At the HSE06 hybrid DFT level, the As2 La1 U1 (110) surface in P4/mmm (8.8 Å thick film) shows a WF of 3.6 eV.
According to r2SCAN meta-GGA, a (10-10) film of Ta2Nb (about 12 Å thick ({211} on the underlying cubic axes), with Cr for the outermost Ta) (remark: doubtful) has a WF of 4.0 eV.
According to HSE06 hybrid DFT, the Al1 Au1 Ta2 (110) surface in P4/mmm (4.0 Å thick film) has a WF of 4.1 eV.
At the HSEsol level, the Ba2 F1 N2 (010) surface in C2/c (6.2 Å thick film) (remark: doubtful: this k-mesh is coarse for a metal) shows a WF of 1.5 eV.
At the HSE06 hybrid DFT level, the Fe2 Si4 Zr3 (010) surface in C2/m (5.8 Å thick film) shows a WF of 4.3 eV.
At the DFT-LDA level, the Ni3 Pd1 (11-20) surface in R-3m (6.4 Å thick film) shows a WF of 4.6 eV.
At the DFT-LDA level, the (110) surface of RhAsP in P21/c (8.0 Å film) shows a WF of 4.7 eV.
According to HSE06 hybrid DFT, the C1 Ge1 Nb1 Zr1 (11-20) surface in P-3m1 (4.9 Å thick film) has a WF of 3.6 eV.
At the r2SCAN meta-GGA level, a thin film exposing the (100) face of Co2 Mo1 Pt1 (approx. thickness 7 Å, Rh instead of the outermost Co) (remark: doubtful) shows a WF of 5.0 eV.
At the DFT-LDA level, a (0001) film of Ni2Sn3 (about 12 Å thick, with Ge for the outermost Sn) shows a WF of 4.5 eV.
At the HSE06 hybrid DFT level, the (110) surface of Fe4CoPt2Ni in P4mm (3.8 Å film) (remark: doubtful) shows a WF of 4.5 eV.
At the r2SCAN meta-GGA level, the Cu2 Hf3 Rh1 (101) surface in P4/mmm (9.2 Å thick film) shows a WF of 3.9 eV.
At the TASK level, the (100) surface of CaIrSn in P4/nmm (4.4 Å film) shows a WF of 2.9 eV.
According to DFT (PBEsol), the Al1 Ni2 V1 (110) surface in P4/mmm (3.7 Å thick film) has a WF of 4.5 eV.
At the MGGAC level, the Al1 Fe2 Mo1 (110) surface in Fm-3m (10.2 Å thick film) (remark: not the ground state; doubtful) shows a WF of 4.6 eV.
According to optB86b-vdW, the Ag3 Bi1 Te4 (010) surface in Pmn2_1 (15.5 Å thick film) has a WF of 5.0 eV.
According to r2SCAN meta-GGA, the Ni5 Ru4 V4 (101) surface in I4/m (10.4 Å thick film) has a WF of 4.3 eV.
At the optB88-vdW level, the (10-10) surface of Ca3ZnAl3Ge2 in P-62m (12.1 Å film) shows a WF of 2.9 eV.
At the r2SCAN+SOC level, the Ag3 Ga3 Mg1 (10-11) surface in R-3m (12.6 Å thick film) shows a WF of 4.4 eV.
According to HSE06 hybrid DFT, the (11-20) surface of MnPtGe in P-6m2 (6.4 Å film) has a WF of 4.6 eV.
According to r2SCAN+SOC, the Al1 Ta2 W1 (110) surface in P4/mmm (4.7 Å thick film) has a WF of 5.0 eV.
According to MS-PBEl, the Ga2 Ir2 La1 (100) surface in P4/nmm (4.3 Å thick film) has a WF of 3.6 eV.
According to r2SCAN+SOC, the In5 P2 Sb3 (010) surface in Immm (8.7 Å thick film) has a WF of 4.6 eV.
At the rMS-RPBEl level, the Cu1 Mg4 Rh1 (100) surface in I422 (6.3 Å thick film) shows a WF of 3.3 eV.